Crystal	Case	Theory	Remark	Result
isolated slab with 6 metal-atom layers built from bulk non-polar Pbcn HfO2 in the (100) orientation	clean surfaces, biaxial strain ε = +1.5%, indices of the 4.9 × 5.7 × 5.2 Å bulk cell	HSE06 on r2SCAN+rVV10 geometries	not checked against measurements	surface energy (mean of both faces, relative to the equally strained crystal) 1.8 J/m²; energy relative to the bulk monoclinic (P21/c) phase without strain 644.6 meV per cation; energy of the equally strained crystal that it was cut from relative to the bulk monoclinic (P21/c) phase without strain 71.8 meV per cation; magnitude of the difference between its faces' vacuum levels 0.00 eV
gas-phase dissociative ionization e⁻ + GeCl4(PMe3) → GeCl3(PMe3) + Cl⁺ + 2 e⁻	-	ωB97M-V//ωB97X-D3(BJ)	not checked against measurements	thermochemical threshold energy at 0 K 16.21 eV
amorphous InGaZnO4 quenched at 270 K/ps	Ga atom (neighbours O at 1.83, 1.86, 1.89 and 1.91 Å; nearest metal Ga at 2.84 Å), melt-quench model no. 7, without defects	LAK ΔSCF on r2SCAN geometries	not checked against measurements; a learned potential made the glass	core-level Ga 2p binding-energy shift (relative to its element's mean in the defect-free film) 0.61 eV
gas-phase reaction Sc(OiPr)3 + NH3 → Sc(NH2)(OiPr)2 + iPrOH	-	ωB97M-V//PBE0-D3(BJ)	not checked against measurements; the saddle lies below the separated products; the reactants first form a complex; the barrier from the reactants' complex may be much higher	activation enthalpy at 298 K (one step, from separated reactants) -30.5 kJ/mol; Gibbs energy of activation at 298 K and 1 bar (one step, from separated reactants) 25 kJ/mol; Gibbs energy of activation at 500 K and 1 bar (one step, from separated reactants) 63 kJ/mol; Gibbs energy of activation at 700 K and 1 bar (one step, from separated reactants) 101 kJ/mol